| Formula | Symmetry | System | Method | Remark | Result |
|---|---|---|---|---|---|
| OH/H-terminated Si(100)-(2×1) (one of each per dimer, all OH on the same side of the dimer row) | - | O atom (bonded to Mo; one of 2 alike) of intact adsorbed MoO2Cl2, coverage 0.85 per nm² | r2SCAN on r2SCAN+rVV10 geometries | at best metastable, as a reacted form is lower; less sure, as electrons probably drifted into a level that the hole pulls down | Bader charge of O (with the core hole, counting its charge) -0.60 e; adsorbate's gain of Bader electrons with the core hole (which overstates the charge transfer) 0.52 |
| gaseous AsHI | - | name: hydridoiodoarsenic | ωB97X-D3(BJ) | - | zero-point energy 0.201 eV |
| hydrogen-free a-SiOC containing 9 at.% carbon (Si₄₂C₁₀O₆₄ cell) | - | reaction Si-C + HF → Si-F + H-C of one molecule with one Si-C bond, at one 1.89 Å bond picked as typical, with the attacked Si bonded to 2 O and 2 C, and the leaving C to 4 Si at angles of 84°, 103° and 112° to the bond | r2SCAN+rVV10 | not checked against measurements; the glass is a bond-switching model | energy of the molecule beside the bond before it reacts (relative to the free gas and the empty glass) 0.07 eV |
| the gas-phase dissociative electron attachment e⁻ + BH(OH2) → B(OH2) + H⁻ | - | - | r2SCAN-D4//ωB97X-D3(BJ) | not checked against measurements; a structure keeps a stray imaginary mode; the neutral has a lower form | thermochemical threshold energy at 0 K 2.77 eV |
| aqueous conversion of [Fe(C2H8NO)2(OH)2(H2O)2]³⁺ (octahedral, sextet, ligand bound by 2 alcohol OH, protonated at amine N ×2 and coordinated alcohol O ×2) to [Fe(C2H7NO)(C2H8NO)(OH)(H2O)3]³⁺ (octahedral, sextet, ligand bound by 1 alcohol O and 1 alcohol OH, protonated at amine N ×2 and coordinated alcohol O) | - | balanced by liquid water; ligand, in any protonation state: ethanolamine | ωB97M-V/SMD//B3LYP-D4 with no outer waters | not checked against measurements | standard Gibbs energy change at 25 °C -1.6 kJ/mol |
| amorphous SiO2 with 4.1 OH per nm² | - | band of the O-H stretch of weakly hydrogen-bonded OH bonded to Si (one mode per cell) at the reacting site after the step O-H* + SiH2I2 → O-SiH2I* + HI, 1.5 nm² cell | rev-vdW-DF2 | such values missed their lab check in r2SCAN+rVV10; one small patch, and a learned potential made the glass; the product may have lower forms | harmonic wavenumber 3472 cm-1 |
| Ru(0001) (clean surface) | - | inhibitor layer of ethanethiol (bound by EtSH → C2H5S* + ½ H2), 1.57 nm² cell | RPBE//r2SCAN+rVV10 | r2SCAN+rVV10 missed its lab check on layers' densities and losses | reaction energy per added molecule (from 0 to 0.6 per nm²) -1.64 eV; reaction energy per added molecule (from 0.6 to 1.3 per nm²) -1.50 eV; reaction energy per added molecule (from 1.3 to 1.9 per nm²) -1.28 eV; reaction energy per added molecule (from 1.9 to 2.5 per nm²) -1.21 eV; reaction energy per added molecule (from 2.5 to 3.8 per nm²) -1.11 eV; reaction energy per added molecule (from 3.8 to 4.4 per nm²) -0.77 eV |
| Si_In with added H near the a-HfO₂/a-In₃GaZn₂O₈ interface | - | 3.3 Å into the amorphous In3GaZn2O8 from interface 1 | r²SCAN | one site in one model; not checked against measurements | binding energy (positive if bound) relative to interstitial H 6.3 Å into the amorphous In3GaZn2O8 (Fermi level at the VBM of amorphous In3GaZn2O8) 0.04 eV; binding energy (positive if bound) relative to interstitial H 6.3 Å into the amorphous In3GaZn2O8 (Fermi level at mid-gap of amorphous In3GaZn2O8) 0.04 eV; binding energy (positive if bound) relative to interstitial H 6.3 Å into the amorphous In3GaZn2O8 (Fermi level at the CBM of amorphous In3GaZn2O8) 0.04 eV |
| gas-phase ligand exchange Ir(hfac)(CO)2 + AlH3 → IrH(CO)2 + AlH2(hfac) | - | hfac: hexafluoroacetylacetonate | ωB97M-V//ωB97X-D3(BJ) | not checked against measurements | transition-state enthalpy at 298 K (relative to the separated reactants, singlet path, step 2 of 2) -114.6 kJ/mol |
| SiH2(NHtBu)2 adsorbed on bare rutile SnO2(110) | - | coverage 0.58 per nm², intact | r2SCAN+rVV10 | at best metastable, as a reacted form is lower in r2SCAN+rVV10 | net Bader charge on the adsorbate 0.30 e; vacuum level shift on adsorption -1.16 eV |
| Mg and Zr co-doped wurtzite AlN (16.7% and 16.7% of cation sites, respectively) | - | (0001) film at -2% biaxial strain, one quasi-random Al32Mg8Zr8N48 cell | r2SCAN+rVV10 | - | volume per cation site 22.47 Å³; c/a ratio 1.616; mean internal parameter u 0.3817; mean in-plane stress (positive if tensile) -6.9 GPa |
| (101̄0)-oriented 180° domain wall in Al₀.₈₃₃Ga₀.₁₆₇N with the wurtzite structure | - | the zigzag inversion boundary IDB*, one random arrangement of 216 sites | r2SCAN+rVV10 | - | lattice constant a (of a single domain) 3.115 Å; lattice constant c (of a single domain) 5.013 Å |
| Nb on Hf's site beside a vacancy of S in free-standing monolayer 1T-HfS2 | - | - | HSE | such sites, shapes and spins missed their lab check | net spin moment (charge +2) 1 μB; distance from the Nb atom to its nearest neighbour, S (charge +2) 2.25 Å; Bader charge of the Nb atom (charge +2) 1.84 e; net spin moment (charge +1) 2 μB; distance from the Nb atom to its nearest neighbour, S (charge +1) 2.34 Å; Bader charge of the Nb atom (charge +1) 1.68 e |
| stack of MoS2, MoS2 and WS2 (bottom to top) in AbA BcB CbC stacking | - | sites lettered from the bottom, anions in capitals, strained to a common lattice | rev-vdW-DF2 with spin-orbit coupling | not checked against measurements | share of the conduction band minimum on layer 2 from the bottom 44 %; share of the conduction band minimum on layer 3 from the bottom 6 % |
| gas-phase reaction WCl5(NH2Me) → WCl5 + MeNH2 | - | - | CCSD(T)//PBE0-D3(BJ) | spin-orbit coupling is treated only roughly | bond dissociation enthalpy at 298 K 133.1 kJ/mol |
| As₂Se₃ | C2/m | Cl interstitial, with the pure elements as reservoirs | HSE | a lower state may be missing; not converged with the cell's size; not checked against measurements | formation energy with Fermi level in mid gap 1.22 eV; most stable charge with Fermi level in mid gap 1 e; formation energy with Fermi level at valence band top (charge +1) 0.71 eV; formation energy with Fermi level at valence band top (charge -1) 1.95 eV |
| cubic BAs | F4̄3m | O interstitial, neutral, 1e20 defects/cm³ | HSE06 (partly with r2SCAN force constants) + T-matrix and Boltzmann transport | the same calculation in r2SCAN missed its lab check; from a small supercell, whose images affect the defect strongly; rough, as an atom is too loosely held to be harmonic | mean phonon-defect scattering rate from the force-constant change alone (1.5 THz) 0.064 ns⁻¹; mean phonon-defect scattering rate from the force-constant change alone (2 THz) 1.3 ns⁻¹; mean phonon-defect scattering rate from the force-constant change alone (3 THz) 13 ns⁻¹; mean phonon-defect scattering rate from the force-constant change alone (4 THz) 21 ns⁻¹; mean phonon-defect scattering rate from the force-constant change alone (6 THz) 38 ns⁻¹; mean phonon-defect scattering rate from the force-constant change alone (8 THz) 32 ns⁻¹ |
| beta-Si₃N₄ | P6₃/m | substitutional P on the Si site complexed with the H interstitial, net spin 0 μB at charge +2 and 1 μB at charge +1, in a metastable form at charge +2 | HISS | a lower electronic state was found; it has rearranged away from the named sites; one charge is never the lowest (negative U); the pair isn't bound at some charges; one vibration describes it poorly; such values missed their lab check | Huang Rhys factor (charge +2, from the geometry of charge +1) 15; effective phonon energy (charge +2, along the +2/+1 configuration coordinate) 356 meV; effective phonon energy (charge +1, along the +2/+1 configuration coordinate) 69 meV |
| amorphous phase of In-Ga-Zn-O with 1:2:1 cation stoichiometry | - | O atom (bonded to 1 In and 2 Ga; 3.99 Å from the defect) at interstitial H (charge -1; as a hydroxyl; nearest metals Ga at 2.3 Å, In at 2.5 Å, Ga at 2.6 Å, In at 2.8 Å and Ga at 2.9 Å) | r²SCAN | such values missed their lab check; a learned potential made the glass; it may ionize in a larger cell; metals trap two of the electrons, and in HSE06 such forms are almost never as stable as charge +1; includes a lasting rearrangement of the glass | quadrupole coupling C_Q of ¹⁷O 4.07 MHz; field-gradient asymmetry η 0.88 |
| H interstitial near the Si(001) interface with Si₃N₄ | - | 0.5 Å into the Si from interface 1, bonded to 1 N at charge +1, bonded to 1 Si at charge -1 | HISS | one site in one model; its depth differs with its charge; the same calculation in HSE06 missed its lab check | transition level above valence band of Si (+1/-1) 1.13 eV |
| reaction Ti(N(CH3)2)Cp(NH)* → Ti(N(CH3)2)CpN* + H* on N/Ti-terminated TiN(100) | - | - | harmonic transition-state theory on r2SCAN+rVV10//rev-vdW-DF2 | the same calculation in rev-vdW-DF2 missed its lab check on barriers | log10 of the forward rate constant in s⁻¹ (200 °C) -2.8; log10 of the forward rate constant in s⁻¹ (300 °C) 0.0; log10 of the forward rate constant in s⁻¹ (400 °C) 1.9; log10 of the backward rate constant in s⁻¹ (300 °C, per site at unit coverages) 6.0 |
| trigonal BaSi₂ | P3̄m1 | r2SCAN structure | LAK + Boltzmann transport with a constant mean free path | not checked against measurements | transverse orbital magnetoresistance Δρ/ρ (averaged over three axes, with field times mean free path at 100 T nm) 1.1 %; transverse orbital magnetoresistance Δρ/ρ (averaged over three axes, with field times mean free path at 1000 T nm) 45 %; longitudinal orbital magnetoresistance Δρ/ρ (averaged over three axes, with field times mean free path at 100 T nm) 0.62 %; longitudinal orbital magnetoresistance Δρ/ρ (averaged over three axes, with field times mean free path at 1000 T nm) 21 % |
| intermediate in the aqueous cleavage of the Si-O bond of Si(OSiH3)2(OH)-OSiH3 (a cluster model of SiO2) by water (helped by H3PO4) | - | 3 further explicit waters, etchant at 1 mol/L, associative path; at this point: adduct | B3LYP-D4/C-PCM | - | Si-O distance (bond to the leaving group) 1.644 Å |
| gas-phase ion-pair formation e⁻ + RhCp(CO)(py) → RhCp(py)⁻ (rearranged) + CO⁺ + e⁻ | - | py: pyridine | r2SCAN-D4//ωB97X-D3(BJ) | not checked against measurements | thermochemical threshold energy at 0 K 14.90 eV |